Simulation summary

formula	symmetry	case	theory	remark	result
Fe₃Co₂Pt	P4/mmm	-1.5% (001) biaxial strain	PBEsol	-	magnetic moment 1.9 μB per atom
Na3TaO8	I-42m	-	HSE06@PBE	-	calculated energy gap 5.1 eV
RuBr3	P63/mcm	-1.2% biaxial strain in the (0001) plane	PBE+D3(BJ)	-	N(E) within ~0.2 eV of EF 0.727 states/eV per atom; total energy per atom referenced to zero strain 1.193 meV atom⁻¹; mean in-plane stress σ∥ (positive = tensile) -0.448 GPa
ordered HfGe₀.₅Sn₀.₅	R3m	-	r2SCAN	-	calculated energy gap 0.0 eV
ordered AgCl₀.₅I₀.₅	P3m1	-	GW (G₀W₀@PBE)	-	calculated energy gap 2.0 eV
Ga2TeSe	-	sheet, -0.5% biaxial strain in its plane	HSE06	-	calculated energy gap 2.0 eV
ZnLa₂P₂Te	P6̄m2	-	PBE	-	calculated minimum direct energy gap 1.588 eV
TiMoCo₆	P6̄m2	-	MACE-MPA-0 (machine-learned potential)	without LO-TO splitting	highest phonon wavenumber at q = 0 (without LO–TO splitting) 248 cm-1
SnC	P63mc	-	PBE	doubtful	⟨ε∞⟩ 10.90
In₂GaP₃	Cm	-1.5% (001) biaxial strain	LDA	-	cell parameter a 6.856 Å; cell length b 11.88 Å; length of lattice vector c 7.014 Å; density 4.824 g/cm^3; average distance from each atom to its closest neighbor 2.398 Å; distance from gallium to the closest atom in its first coordination shell 2.342 Å
SrLuNi₂O₅	Pmma	-	r2SCAN	-	maximum local spin moment 1.320 Bohr magnetons
CoAgAl	I4mm	-	PBEsol	-	single-crystal elastic constant C13 126.1 GPa; single-crystal elastic constant C33 173.9 GPa; single-crystal elastic constant C44 87.21 GPa; free-carrier plasma energy averaged over all directions 4.577 eV; Drude ħω_p (ab-plane component) 4.541 eV; c-axis Drude plasma frequency 4.649 eV
MgNiH₂	P4/mmm	(001) in-plane biaxial strain of +3%, no out-of-plane cell relaxation	PBEsol	-	average distance from each atom to its closest neighbor 1.831 Å; distance from nickel to the closest atom in its first coordination shell 1.675 Å; largest Ni–ligand distance in the first coordination shell 1.675 Å
MoW2N3	P-62c	-	PET-MAD-S 1.6 (machine-learned potential)	without LO-TO splitting	highest phonon wavenumber at q = 0 (without LO–TO splitting) 550 cm-1
Ni₃In₂Bi₂	C2/m	+3% (100) biaxial strain	AM05	-	calculated energy gap 0.0 eV
TiNb₄VN₆	Pmm2	at a pressure of 4 GPa	r2SCAN	-	cell volume per atom 10 Å3/atom